[DFT-r2SCAN] Zr54Ni21Cu17Si8 metallic glass (at.%) (remark: a learned potential made the glass; this method failed its lab check): total thermal conductivity k (600 K) = 8.59 W/(m K)
[DFT-r2SCAN] Ti70Ca24W6 metallic glass (at.%) (remark: a learned potential made the glass; the alloy has partly unmixed): harmonic cV at 100 K = 0.294 J g⁻¹ K⁻¹, harmonic cV at 150 K = 0.369 J g⁻¹ K⁻¹, harmonic cV at 200 K = 0.405 J g⁻¹ K⁻¹, harmonic cV at 250 K = 0.423 J g⁻¹ K⁻¹, harmonic cV at room temperature = 0.434 J g⁻¹ K⁻¹, harmonic cV at 400 K = 0.445 J g⁻¹ K⁻¹
[DFT-HSE06] a-O66.67Zr33.33, titanium interstitial defect (remark: this method missed its lab check; a learned potential made the glass; only 3 of 6 sites gave a value): standard deviation over sites of the vertical charge transition level above the VBM, charge +3 to +2 = 0.13 eV
[r2SCAN+rVV10] a-HfO2-ZrO2 (molar ratio 65:35) (remark: a learned potential made the glass): electronic dielectric constant = 4.51, zero-frequency dielectric constant = 21.8
[r2SCAN+rVV10] a-C37H6Si57 (2.329 g/cc) (remark: a learned potential made the glass): pressure = -7.0 GPa
[r2SCAN+rVV10] a-Ga2O3–SnO2 (42.9 mol% Ga2O3, 57.1 mol% SnO2) (remark: a learned potential made the glass): electronic dielectric constant = 3.95, zero-frequency dielectric constant = 13.6
[r2SCAN+rVV10] amorphous 70.1TeO2·24.9WO3·5ZrO2 (remark: a learned potential made the glass): harmonic cV at 100 K = 0.169 J g⁻¹ K⁻¹, harmonic cV at 150 K = 0.236 J g⁻¹ K⁻¹, harmonic cV at 200 K = 0.286 J g⁻¹ K⁻¹, harmonic cV at 250 K = 0.324 J g⁻¹ K⁻¹, harmonic cV at room temperature = 0.352 J g⁻¹ K⁻¹, harmonic cV at 400 K = 0.389 J g⁻¹ K⁻¹
[DFT-HSE06] amorphous Al2O3, interstitial Co, mean over sites (remark: this method missed its lab check; a learned potential made the glass; only 2 of 6 sites gave a value): ε_vert(+2→+3) − E_VBM = -1.16 eV, EC − Et, vertical transition +2 → +3 = 6.58 eV
[r2SCAN with HSE06's shift] amorphous Si48N40C12 at 2.466 g/cm³ (remark: a learned potential made the glass; this method failed a lab check: refractive index): index of refraction (n) for 633 nm light = 2.370
[r2SCAN with HSE06's shift] a-Si48Te20Se32 (at.%) (remark: a learned potential made the glass): index of refraction (n) for 1550 nm light = 2.676
[DFT-r2SCAN] Zr70B30 metallic glass (remark: a learned potential made the glass): Kubo–Greenwood electrical resistivity at room temperature = 186 μΩ·cm
[r2SCAN+rVV10] a-Ta2O5–Ga2O3 (63 mol% Ta2O5, 37 mol% Ga2O3) (remark: a learned potential made the glass; this method failed its lab check; its conductivities tend to be low): Allen–Feldman thermal conductivity κAF at T = 100 K = 0.341 W/(m K), Allen–Feldman thermal conductivity κAF at T = 150 K = 0.451 W/(m K), Allen–Feldman thermal conductivity κAF at T = 200 K = 0.531 W/(m K), Allen–Feldman thermal conductivity κAF at T = 250 K = 0.590 W/(m K), Allen–Feldman thermal conductivity κAF at T = 400 K = 0.695 W/(m K), Allen–Feldman thermal conductivity κAF at T = 500 K = 0.731 W/(m K)